CoCu4Ni (space group P3m1) by BEEF-vdW -> net magnetization 0.35 μB per atom
F6KLiRh (11-20) (space group P312), 7.8 Å thick film by HISS -> net magnetization 0.11 μB per atom
CuDyOSe (space group P4/nmm) by r2SCAN+SOC (remark: not the ground state) -> net magnetization 1.23 μB per atom
MnPdTe4 (space group C2/m), (010) surface, 8.0 Å film by r2SCAN -> net magnetization 0.64 μB per atom